Simulation summary

## N-terminated ε-TaN(10-11) with Ta in place of one N atom in the top plane, off-site relaxation of Ta
rev-vdW-DF2 results
height h of Ta above the top atoms of the bare surface: 0.77 angstrom
deviation of the tantalum atom from the regular lattice position: 1.34 angstrom
d_min(Ta–N): 2.14 angstrom
distance from the Ta atom to its nearest Ta neighbor: 2.60 angstrom
Bader charge on Ta: 0.11 e
maximum relaxation distance of any host atom: 0.19 angstrom

## HfO2 (space group Pca21), Al on Hf's site next to Ta on Hf's site, charge +1, spin 1/2, about C1 symmetry, nucleus: Ta with 7 O at 1.93 to 2.26 Å, part of the defect, 4.19 Å from the atom with the most spin
r2SCAN on HSE06 geometries results
remark: the electron may be partly the host's own
net spin within the atom's Voronoi cell: 0.000 electrons

## ZB GaAs, substitutional vanadium on the Ga site, charge 0, spin 1, about Td symmetry, nucleus: As with 4 Ga at 2.45 to 2.46 Å, 6.18 Å from the atom with the most spin, mean of 12 alike
DD-PBE0 on HSE06 geometries results
remark: the isotropic part lacks core polarization
isotropic hyperfine coupling to arsenic-75: -0.19 MHz
⁷⁵As anisotropic hyperfine constant b (A∥ = a + 2b): -0.57 MHz

## elementary step cyclo[CCH(O)CH2CH2CCHCH2CH2]* → cyclo[CCCH2CH2CCH(O)CH2CH2]* + H* on the Ir(100) surface
harmonic transition-state theory on rev-vdW-DF2 results
remark: this method missed its lab check on barriers
log10 of the rate constant of the forward reaction in s⁻¹ at 200 °C: 11.6
log10 of the rate constant of the forward reaction in s⁻¹ at 300 °C: 11.9
log10 of the rate constant of the forward reaction in s⁻¹ at 400 °C: 12.1
300 °C reverse rate constant per site at unit coverages, log10(k/s⁻¹): 6.7

## the reaction SiH2I2* → SiH2I* + I* on Si-terminated NiSi2(111) precovered with 5.2 CH2CHCH2 per nm², 1.15 nm² cell
optB88-vdW//rev-vdW-DF2 results
remark: the same calculation in rev-vdW-DF2 missed its lab check on clean surfaces' barriers; the surface itself rearranges; the layer has a lower arrangement that the search missed; the barrier may be too high, as the path starts above the reactants' lowest state; the layer rearranges into a higher form than its reference, and a lower one may exist; the search may have missed a lower arrangement of the layer; only an estimate, as no saddle converged
forward activation barrier from the adsorbed reactant: 1.79 eV
Ea of the reverse step, with the products adsorbed apart as the reference: 1.82 eV

## HfZrO4 (space group Pc), Si on Hf's site next to W on Hf's site, an ordered alloy, in its lowest form at each charge
HSE06 results
remark: the supercell may bias an open shell's anisotropy; not checked against measurements
lowest principal elastic dipole moment at charge 0 (positive sign: defect expands the lattice): -10.6 eV
median of the three elastic dipole tensor eigenvalues for the defect with charge 0 (positive when the crystal tends to expand): 0.0 eV
P1 in the 0 charge state (elastic dipole principal values ordered P1 ≥ P2 ≥ P3, positive for dilatation of the crystal): 8.1 eV

## W (space group Pm-3n), migration of the Si interstitial
r2SCAN results
remark: not checked against measurements; activation energies built on it missed their lab check
activation energy for migration in three dimensions: 0.21 eV

## CdF2(111) facet, reaction Cd* + 2 F* + pyridine(g) → Cd vacancy + CdF2(py)(g) (py = pyridine) at a top Cd atom (originally bonded to 7 F), lateral cell area of 1.50 nm²
HSE06-D3(BJ)//r2SCAN+rVV10 results
remark: not checked against measurements
energy change of the overall reaction per etched atom: 3.27 eV

## hydroxyl-covered hexagonal La2O3(0001) bearing 10.0 OH groups per square nanometer, Cl atom (in Cl3Si; bonded to Si; one of 3 alike) of reacted SiCl4 (split into Cl3Si (on O) and Cl (on La)), areal coverage of 0.83 per square nanometer
PBEsol ΔSCF on r2SCAN+rVV10 geometries results
remark: not checked against measurements; one of several forms of this termination; the surface is metastable, as it has a lower form; other products may be lower; a little less sure, as it converged slowly
Cl 2p3/2 core-level shift (CLS) from the line of Cl bound to Si in gas-phase SiCl4: -2.91 eV

## Ga–Sb bond oxidation in Ga(OH)2(H2O)-SbH2 (GaSb cluster model) by aqueous Br2, stepwise oxidation mechanism, 3 additional explicit waters, etchant concentration 1 mol/L
ωB97M-V/SMD//B3LYP-D4 results
remark: this method missed its lab check; includes the metal's uptake of water; the metal may hold too few waters
first-intermediate Gibbs energy relative to separated reactants, bond unbroken and no new group apart from water on the metal after oxidant splitting at 25 °C: -169.9 kJ/mol
Gibbs energy of the second intermediate relative to the separated reactants, with the bond intact and no new group other than water on the metal after the oxidant has split, 25 °C: -198.3 kJ/mol
Gibbs free energy of the product complex relative to the separated reactants at 25 °C: -270.1 kJ/mol

## Ta (space group Im-3m), dissolved Os
RPBE on r2SCAN geometries results
remark: the same calculation in r2SCAN missed its lab check on differences between solutes
equilibrium vacancy-mechanism diffusion activation energy Q, measured from its lowest-energy site: 4.75 eV

## polar orthorhombic (Pca21) HfO2 with Se on 1.56% of the anion sites, zero stress, Hf32O63Se supercell, homogeneous polarization switching via the tetragonal phase
r2SCAN results
remark: not checked against measurements; the tetragonal structure is no minimum here, so the path may pass by others
transition-state energy for polarization switching, relative to the initial polar state: 99.4 meV per formula unit
energy of the switched state relative to the initial state, with the dopant sites unchanged: 0.0 meV per formula unit
Ps along c (ΔP/2): 53.9 μC cm⁻²

## amorphous 3:1:1 indium-gallium-zinc oxide, O atom (bonded to 2 In and 1 Ga; 3.87 Å from the defect) at interstitial H (charge -1; as a hydroxyl; nearest metals Ga at 2.5 Å, In at 2.6 Å, In at 2.6 Å, Ga at 2.6 Å and In at 3.1 Å)
LAK on r2SCAN geometries results
remark: such values missed their lab check; a learned potential made the glass; metals trap two of the electrons, and in HSE06 such forms are almost never as stable as charge +1
¹⁷O QCC (C_Q): 4.88 MHz

## dangling orbital on indium coordinated by two As and one O in the vicinity of the interface that HfO2 forms with the In-terminated (001) surface of InAs, 0.3 Å into the InAs from interface 1, the upper cation-terminated (001) face of InAs against HfO2, total charge 0, reaction: among the atoms of In• + HF, a step that breaks As-In and F-H and forms As-H
HISS results
remark: one path at one site in one model; not checked against measurements
EFS − E(DB⁰) − E(HF, gas): -0.48 eV

## rock-salt MgO, substitutional N on the O site, total spin moment of 2 μB in the +1 charge state and 1 μB in the 0 charge state
r2SCAN + one-dimensional multiphonon theory with HSE06 coupling results
remark: from an extrapolated curve; such values missed their lab check badly, and real capture can be far faster
σp (direct multiphonon, 300 K, q = 0): 1.8e-15 cm²

## C (space group Fd-3m), Ag substitutional, charge 0, spin 3/2, about Td symmetry, nucleus: Ag with 12 C at 1.90 to 2.58 Å, part of the defect and with the most spin
HSE06 results
net spin within the atom's Voronoi cell: 0.527 electrons
integrated s spin density inside the atomic PAW sphere: -0.016 electrons
spin-up minus spin-down p occupation in the atom's PAW sphere: 0.162 electrons
d-orbital spin population in the atom's PAW sphere: 0.286 electrons
Nf↑ − Nf↓ in the atom's PAW sphere: 0.007 electrons

## In at the Mo(110)/TiN(111) coincidence interface with Ti-terminated TiN, solute on the most compressed Mo site, one per 0.98 nm², 14:13 cell match, 0.8° rotation, TiN strain 0.2% and -2.7%
r2SCAN results
remark: not checked against measurements; an idealized interface, with no sites tried inside the TiN
segregation energy relative to a substitutional site in bulk Mo (negative = favorable segregation): 0.20 eV

## sapphire (Al2O3), substitutional Ca on the Al site complexed with a vacant Al site, charge -3, spin 1/2, about C1 symmetry, nucleus: Ca with 6 O at 2.07 to 2.35 Å, part of the defect, 2.07 Å from the atom with the most spin
DD-PBE0 on HSE06 geometries results
remark: the isotropic part lacks core polarization
A_iso(⁴³Ca): -17.4 MHz
anisotropic ⁴³Ca hyperfine constant b (A∥ = a + 2b): -4.17 MHz

## Y substituting for Hf in a stack of a-HfO2 and a-SiO2 between TiN(001) electrodes, with 1.7 extra O per nm², site 2.6 Å from the electrode's outer plane (interface 1, amorphous HfO2), 1 N + 6 O neighbours, 8.6×10¹³ /cm²
r2SCAN results
remark: one site in one model; includes a wider rearrangement of the stack; only its sign was checked against measurements
ΔSBH for electrons (positive = increase in effective work function): -0.07 eV

## α-quartz SiO2, substitutional S on the O site complexed with interstitial Cu, charge 0, spin 1/2, about C1 symmetry, nucleus: Cu with 2 O at 2.15 to 2.22 Å, 1 S at 2.22 Å and 1 Si at 2.26 Å, part of the defect and with the most spin
DD-PBE0 on HSE06 geometries results
remark: not checked against measurements; this charge is never the stable one
⁶³Cu NQCC (eQV_zz/h): -27.8 MHz

## non-crystalline Ga-Zn oxide of metal composition Ga:Zn = 1:1, Ga atom (bonded to 4 O; 3.09 Å from the defect) at an O vacancy holding one H (charge +1; as H on metal; the missing O was bonded to 2 Ga and 1 Zn; nearest metals Zn at 1.9 Å, Ga at 2.0 Å, Ga at 3.1 Å, Zn at 3.3 Å and Zn at 3.5 Å)
r2SCAN results
remark: such values missed their lab check; a learned potential made the glass
⁷¹Ga NMR quadrupolar coupling parameter C_Q: 16.6 MHz
asymmetry parameter η of the electric field gradient tensor: 0.67

## a shorted capacitor of polar (Pca21) HfO2 (111) between Ru(0001) electrodes, 6 cation planes thick, hcp Ru strained to fit the film, abrupt single-domain model, polarization counted from cubic fluorite, with 1 O added for each outermost cation at its top interface, polarized away from the top interface
TASK on r2SCAN+rVV10 geometries results
remark: the same calculation in HSE06 missed its lab check
electron barrier Φe at the interface with negative bound polarization charge: 3.65 eV
electron Schottky barrier height with polarization pointing toward the interface: 2.84 eV
p-type Schottky barrier with polarisation pointing away from the interface: 2.10 eV
φBp at the interface where P points from the film into the electrode: 2.91 eV

## HfC (space group Fm-3m), interstitial Mg
r2SCAN results
remark: not checked against measurements
E_sol(Mg) vs. bulk Mg: 7.69 eV

## rock salt-type GaN:Cr (25% of cations), stress-free, Ga36Cr12N48 SQS supercell, one configuration
LDA results
remark: not checked against measurements; an electronic state is unsure
lattice constant a: 4.167 angstrom